Calculated properties

We ran HSE06 on Ge_Ga-H complex near the a-HfO<sub>2</sub>/a-InGaZnO<sub>4</sub> interface (2.9 Å into the amorphous InGaZnO4 from interface 1) (remark: one site in one model; a metastable level; the glass itself may hold the carrier; includes a wider rearrangement of the stack; this method missed its lab check) and found that its (+1/0) charge transition level above the VBM of amorphous InGaZnO<sub>4</sub> is 2.46 eV.

We ran DD-PBE0 on HSE06 geometries on a Mn substitutional on Al in alpha-Al<sub>2</sub>O<sub>3</sub> (charge +1, spin 3/2, about C3 symmetry, nucleus: Al with 6 O at 1.85 to 1.97 Å, 3.49 Å from the atom with the most spin, mean of 3 alike) and found that its spin-up minus spin-down electron count in the atom's Voronoi cell is 0.001 electrons.

When P-3m1 HfS<sub>2</sub> doped with 3.1×10^20 cm^-3 N on S sites (1.04% substitution) (bulk layered crystal, periodic array of neutral dopants, at the undoped r2SCAN+rVV10 lattice, no spin-orbit coupling) is calculated with LAK on r2SCAN+rVV10 geometries (remark: the same calculation in HSE06 missed its lab check), the computed energy gap change due to doping, between the band edges of host character is 0.018 eV.

When an O atom (bonded to 2 Ga and 2 Zn; 2.98 Å from the defect) at interstitial H (charge -1; as H on metal; nearest metals Zn at 1.6 Å, Zn at 1.7 Å, Ga at 3.2 Å, Ga at 3.2 Å and Ga at 3.5 Å) in amorphous Ga-Zn-O with Ga:Zn = 1:1 is calculated with LAK on r2SCAN geometries (remark: such values missed their lab check; a learned potential made the glass; usually not the lowest form at this charge; includes a lasting rearrangement of the glass), the oxygen-17 quadrupolar coupling C_Q is -2.40 MHz.

When an In atom (neighbours O at 2.11, 2.13, 2.13, 2.16 and 2.21 Å; nearest metal Zn at 3.02 Å; 6.9 Å from the defect) at an O vacancy holding one H (charge 0; as H on metal; the missing O was bonded to 2 Ga and 1 Zn; nearest metals Ga at 1.8 Å, Ga at 1.8 Å, In at 3.0 Å, Zn at 3.1 Å and Zn at 4.0 Å) in InGaZnO<sub>4</sub> in a low-density amorphous state at 5.24 g/cm³ is calculated with r²SCAN (remark: not checked against measurements; a learned potential made the glass; this method's Ga and In couplings were 30 to 70% too small in two measured radicals; the isotropic part lacks core polarization; this form is never the stable one in HSE06), the isotropic hyperfine constant A<sub>iso</sub> of ¹¹⁵In is 42.2 MHz, the smallest-magnitude principal value of the ¹¹⁵In hyperfine tensor is 41.5 MHz, the second-strongest principal hyperfine coupling to the indium-115 nucleus is 41.5 MHz and the ¹¹⁵In hyperfine coupling tensor principal component (largest in magnitude) is 43.7 MHz.

When an O atom (bonded to 1 In, 1 Ga and 2 Zn; 3.13 Å from the defect) at an O vacancy (charge +2; the missing O was bonded to 1 In, 1 Ga and 1 Zn; nearest metals Ga at 2.0 Å, Zn at 2.3 Å, In at 2.8 Å, Ga at 3.1 Å and Zn at 3.1 Å) in amorphous oxide with a metal composition of In:Ga:Zn = 1:4:1 is calculated with LAK on r2SCAN geometries (remark: such values missed their lab check; a learned potential made the glass; includes a lasting rearrangement of the glass), the oxygen-17 quadrupolar coupling C_Q is 0.70 MHz.

We ran HSE06 on r2SCAN geometries on an In atom (bonded to 6 O; 3.82 Å from the defect) at an O vacancy with one H 2.8 Å away (charge -1; as H on metal; the missing O was bonded to 3 Ga; the metals nearest to the vacant site are Ga at 1.5 Å, Ga at 1.7 Å, Ga at 2.2 Å, Ga at 3.2 Å and Ga at 3.3 Å) in amorphous In-Ga-O with In:Ga = 1:5 (remark: such values missed their lab check, which had only other elements; a learned potential made the glass; metals trap two of the electrons, and in HSE06 such forms are almost never as stable as charge +1) and found that its ¹¹⁵In nuclear quadrupole coupling constant (C_Q) is 121 MHz.

When a Tc substitutional on Ti in rutile TiO<sub>2</sub> (No. 136) (charge +2, spin 1/2, about C2 symmetry, nucleus: Ti with 6 O at 1.87 to 2.04 Å, 3.04 Å from the atom with the most spin, mean of 2 alike) is calculated with r2SCAN on HSE06 geometries, the spin-up minus spin-down electron count in the atom's Voronoi cell is 0.011 electrons.

We ran HSE06 on r2SCAN geometries on an O atom (bonded to 2 In and 2 Zn; 3.77 Å from the defect) at interstitial H (charge +1; as a hydroxyl; nearest metals Ga at 2.4 Å, In at 2.5 Å, Zn at 2.6 Å, Zn at 2.7 Å and In at 3.2 Å) in amorphous oxide with a metal composition of In:Ga:Zn = 2:1:3 (remark: such values missed their lab check; a learned potential made the glass; includes a lasting rearrangement of the glass) and found that its oxygen-17 quadrupolar coupling C_Q is -3.56 MHz.

We ran r²SCAN on Mg migration by the vacancy mechanism in TaN (P-62m) (on Ta's site, paired with a vacancy of Ta) (remark: not checked against measurements; activation energies built on it missed their lab check) and found that its activation energy for migration within the (001) plane is 3.94 eV, its upper bound on the migration barrier for three-dimensional diffusion is 4.16 eV and its highest transition-state energy among the impurity hops, referenced to the ground-state impurity–vacancy complex is 1.61 eV.

When the reaction Zn-O-H* + TiCl4 → Zn-O-TiCl3* + HCl (next cycle's ligand exchange; following O-H* + ZnMe2 → O-ZnMe* + CH4 and then O-ZnMe* + H2O → O-Zn(OH)* + CH4; the grafted Zn is bonded to one O and one OH of the surface) on α-cristobalite SiO<sub>2</sub>(101) slab with 4.9 single Si–OH groups per square nanometer of surface (1.63 nm² cell) is calculated with RPBE//r2SCAN+rVV10 (remark: not checked against measurements; other bonds change too), the E<sub>rxn</sub> (non-interacting reactants to non-interacting products) is -0.09 eV, the energy of reaction with all products still adsorbed, relative to the isolated reactants is 0.19 eV and the gaseous product desorption energy is -0.29 eV.

When a single Al adatom on Al(111) with W in a quarter of its top layer is calculated with transition-state theory on PBEsol with r2SCAN+rVV10's prefactor (remark: not checked against measurements; the added element's arrangement is assumed; the prefactor is assumed, and may be tenfold off; only a scale, as the barrier is under 3 kT), the rate per path of the adatom exchange mechanism with a surface-layer atom at 25 °C is 7.7e+11 s⁻¹, the rate per path of the adatom exchange mechanism with a surface-layer atom at 100 °C is 1.1e+12 s⁻¹, the rate per path of the adatom exchange mechanism with a surface-layer atom at 250 °C is 1.5e+12 s⁻¹ and the rate per path of the adatom exchange mechanism with a surface-layer atom at 400 °C is 1.9e+12 s⁻¹.

We ran r2SCAN molecular dynamics on the recoil ejection of F from the surface of initially bare diamond(100), with symmetric dimers (2×1), then modified (added F: 15.8 per nm²) (kick along the outward normal to the F atom, which has 1 F-C bond to the surface and is outermost, 1.01 nm² cell at 0 K) (remark: not checked against measurements) and found that its estimated final outward KE of ejected F following a recoil of 5.482 eV is 0.04 eV, its estimated final outward KE of ejected F following a recoil of 5.784 eV is 0.35 eV and its estimated final outward KE of ejected F following a recoil of 6.916 eV is 1.55 eV.

When a wurtzite Zn<sub>0.67</sub>Mg<sub>0.33</sub>O(0001) capacitor with B-terminated TiB<sub>2</sub>(0001) electrodes under short-circuit boundary conditions (8 cation planes thick, ordered alloy with zigzag chains of the rarer cation, AlB2-type TiB2 strained to fit the film, abrupt single-domain model) is calculated with r2SCAN+rVV10 (remark: this method missed its lab check; the electrode is strained by up to 7.3%; an electrode reconstructed; carriers spilled into the film in r2SCAN+rVV10, so barriers and fields reflect a pinned band edge, not the interface; includes any change in the interface's bonding), the change in electron Schottky barrier height on polarization reversal (P away from minus toward the electrode) is -2.38 eV and the λ<sub>eff</sub> of the electrode/film interface is -0.113 Å.

When the surface dissociation step H<sub>2</sub>(ad) → 2 H(ad) on molybdenum(321) with a pre-existing bromine coverage of 7.2 atoms per nm² (1.11 nm² cell) is calculated with RPBE//rev-vdW-DF2 (remark: not checked against measurements), the ΔE of reaction with adsorbates at infinite separation is -1.27 eV.

We ran r²SCAN on O-site Cl in amorphous In-Zn mixed oxide ([In]:[Zn] = 2:1) (mean over sites) (remark: a learned potential made the glass; not checked against measurements; only 4 of 8 sites gave a value; a lower hop is often missed; one hop doesn't show how mobile it is; the sites that gave a value needn't be typical) and found that its lowest E<sub>m</sub> for one Cl hop, q = +1 is 1.55 eV.